compound & symmetry & theory & volume [Å³ per atom] \\
\hline
ZnAlBTe$_4$ & I$\bar{4}$ & OFR2 & 27.6 \\